* 57R-SiC [R3m], mobile electrons: HSE06 + spin-orbit coupling thermoelectric power (TEP) at 600 K with doping of 1e+18 per cubic centimetre -531 uV/K, thermoelectric power (TEP) at 600 K with doping of 1e+19 per cubic centimetre -334 uV/K, thermoelectric power (TEP) at 600 K with doping of 1e+20 per cubic centimetre -160 uV/K, thermoelectric power (TEP) at 600 K with doping of 1e+21 per cubic centimetre -73 uV/K